anti-CdI2-type dititanium oxide (101̄0) (P3̄m1), 10.2-Å-thick slab / PBE / density of states within about 0.2 eV of the Fermi level 1.210 states/eV per atom
Be3 Te4 Zn1 (R3m) / PBEsol / lattice constant a 4.050 Å / lattice constant c 39.78 Å
Ni2AsBi (P-6m2) / PET-OMat-S (machine-learned potential) (remark: without LO-TO splitting) / highest zone-center phonon frequency 257 cm-1
AlF3, sheet / LDA / ionization energy 11.0 eV
Al4 Nb1 Ti1 (Amm2) / revPBE / density of states within about 0.2 eV of the Fermi level 0.630 states/eV per atom
WSeTe (P63mc), neutral Se vacancy, 24-atom cell, from the pure elements / rVV10 / formation energy 3.2 eV
GaAlO3 (R-3), (0001) surface, 8.9 Å film / PBE / electron affinity 3.1 eV
C54 titanium disilicide (010) (Fddd), 6.1-Å-thick slab / PBE / density of states within about 0.2 eV of the Fermi level 0.620 states/eV per atom